Simulation summary

Q: What does PBE0-D3(BJ)//ωB97X-D3(BJ) give for the gas-phase dissociative electron attachment e⁻ + AsH2(NEtMe) → AsH2 + NEtMe⁻ (remark: not checked against measurements)?
A: The 0 K thermochemical threshold energy is 1.64 eV.

Task: estimate the ωB97M-V//ωB97X-D3(BJ) result for the gas-phase dissociative electron attachment e⁻ + ZnMe(NSi2H6) → ZnMe + NSi2H6⁻ (remark: not checked against measurements).
Answer: 0 K thermochemical threshold energy 1.10 eV

Q: What does CCSD(T)//ωB97X-D3(BJ) give for the gas-phase dissociative ionization e⁻ + SiF(NH2)3 → SiF(NH2)2⁺ + NH2 + 2 e⁻ (remark: not checked against measurements)?
A: The 0 K thermochemical threshold energy is 11.24 eV.

Task: estimate the r2SCAN-D4//ωB97X-D3(BJ) result for the gas-phase dissociative ionization e⁻ + AlMe(OAc) → AlMe⁺ + OAc + 2 e⁻ (remark: not checked against measurements).
Answer: 0 K thermochemical threshold energy 11.75 eV

Task: estimate the r2SCAN-D4//ωB97X-D3(BJ) result for the gas-phase dissociative electron attachment e⁻ + GeMe3I → GeMe3 + I⁻ (remark: not checked against measurements).
Answer: 0 K thermochemical threshold energy 0.13 eV

Q: What does r2SCAN-D4//ωB97X-D3(BJ) give for dissociative ionization of gas-phase SbHBr2 by electron impact to give SbHBr⁺ + Br + 2e⁻ (remark: not checked against measurements)?
A: The 0 K thermochemical threshold energy is 11.17 eV.

Task: estimate the B2GP-PLYP-D3(BJ)//ωB97X-D3(BJ) result for the gas-phase dissociative electron attachment e⁻ + Ta(NtBu)(NMe2)2 → Ta(NtBu)(NMe2) + NMe2⁻ (remark: not checked against measurements).
Answer: 0 K thermochemical threshold energy 3.50 eV

Q: What does B2GP-PLYP-D3(BJ)//ωB97X-D3(BJ) give for the gas-phase ion-pair formation e⁻ + TaF4(OSiMe3) → TaF3(OSiMe3)⁺ + F⁻ + e⁻ (remark: not checked against measurements)?
A: The 0 K thermochemical threshold energy is 9.03 eV.